Q: What does WC give for osbornite (titanium(III) nitride)?
A: The density of states within about 0.2 eV of the Fermi level is 0.422 states/eV per atom and the mean Fermi velocity is 7.063 10⁵ m/s.

Q: What does DFT-LDA give for ScAl3O6 (space group Cm, no. 8) (same cell size and shape as GaAl3O6)?
A: The hole mass (harmonic mean over directions) is 0.811 m_e.

Task: estimate the MACE-MPA-0+D3(BJ) (machine-learned potential) result for magnesium selenide (space group P6_3mc, no. 186) (same cell size and shape as MgS) (remark: without LO-TO splitting).
Answer: top optical phonon 393 cm⁻¹

Q: What does PET-OMat-S (machine-learned potential) give for Re2NiSn (space group Ama2, no. 40)?
A: The bulk modulus is 208 GPa.

Q: What does PBE+D2 give for ordered MoSSe0.5Te0.5 (space group P3m1, no. 156) (under uniaxial strain of +2% in the [0001] direction, other dimensions fixed)?
A: The energy relative to the unstrained cell is 1.456 meV/atom and the uniaxial stress, positive in tension is 1.057 GPa.

Q: What does SevenNet-0+D3(BJ) (machine-learned potential) give for WSeTe (space group R3m, no. 160)?
A: The volume is 22.5 Å³ per atom.

Task: estimate the GGA-PBE result for ordered CdSe0.5Te0.5 (space group P3m1, no. 156).
Answer: elastic constant C33 67.19 GPa, elastic constant C44 11.49 GPa, Poisson's ratio (Hill average) 0.345, longitudinal speed of sound in a polycrystal 3.249 km/s, transverse speed of sound in a polycrystal 1.579 km/s and elastic Debye temperature 164.7 K

Q: What does revPBE give for Na6LiAuS4 (space group C2/m, no. 12) (remark: doubtful)?
A: The hole mass (harmonic mean over directions) is 1.846 m_e.

Q: What does PET-MAD-S 1.6 (machine-learned potential) give for CaAlGaSe4 (space group I-4, no. 82) (remark: without LO-TO splitting)?
A: The top optical phonon is 363 cm⁻¹.

Task: estimate the PBE0@PBE result for an atomically thin sheet of cadmium dichloride.
Answer: calculated band gap 6.17 eV

Task: estimate the GGA-PBEsol result for Sc2CO (space group P-6m2, no. 187).
Answer: volume 13.8 Å³ per atom

Task: estimate the PBE+D3 result for NaBiSe2 (space group Imma).
Answer: volume 26.5 Å³ per atom

Q: What does PET-MAD-S 1.6 (machine-learned potential) give for Ru3Rh (space group P-6m2) (-0.5% biaxial strain in the (0001) plane)?
A: The energy relative to the unstrained cell is 1.188 meV/atom and the mean in-plane stress, positive in tension is -2.821 GPa.

Task: estimate the r²SCAN result for ZrTi3O8 (space group P2) (-1.6% uniaxial strain along [001]).
Answer: longest distance from O to its first shell of neighbours 2.217 Å and mean transverse strain 0.504 %

Task: estimate the r²SCAN+rVV10 result for Sn2CSi (space group P3m1, no. 156).
Answer: calculated band gap 0.00 eV

Q: What does GGA-PBEsol give for Pd5SiSn (space group R3m, no. 160) (remark: doubtful: it includes the strain energy of another functional's geometry)?
A: The energy of formation is -0.34 eV per atom.

Q: What does GGA-PBEsol give for Cu2CdHfO4 (space group I4mm)?
A: The density of states within about 0.2 eV of the Fermi level is 0.266 states/eV per atom.

Task: estimate the MACE-MPA-0 (machine-learned potential) result for In2ScAlO6 (space group P4/mmm, no. 123).
Answer: energy of formation -1.98 eV per atom

Q: What does MS2 give for an atomically thin sheet of ordered Mg0.5Zn0.5Cl2?
A: The electron affinity is 2.60 eV.

Q: What does GGA-PBE give for LiAgClBr (space group P4/mmm, no. 123)?
A: The elastic constant C13 is 28.42 GPa, the elastic constant C33 is 54.95 GPa and the elastic constant C44 is 10.82 GPa.

Q: What does GGA-PBEsol give for scandium orthoaluminate (space group R-3c, no. 167)?
A: The energy of formation is -3.46 eV per atom.

Task: estimate the EAM (force field) result for L10 NiFe ((001) biaxial strain, ε = +0.5%).
Answer: energy relative to the unstrained cell 0.261 meV/atom and mean in-plane stress, positive in tension 0.790 GPa

Q: What does DFT-LDA give for cobalt monoaluminide (space group Pm-3m, no. 221) (same cell size and shape as RuAl)?
A: The density of states within about 0.2 eV of the Fermi level is 0.554 states/eV per atom, the mean Fermi velocity is 2.556 10⁵ m/s, the shear modulus (Hill average) is 70.50 GPa, the Young's modulus (Hill average) is 168.7 GPa, the elastic constant C11 is 159.1 GPa and the elastic constant C12 is 59.24 GPa.
In the lab, unstrained CoAl (B2, Pm-3m) shows a Young's modulus of 294 GPa.

Q: What does GGA-PBE give for lithium nitrate (space group R-3c, no. 167)?
A: The volume is 10.0 Å³ per atom.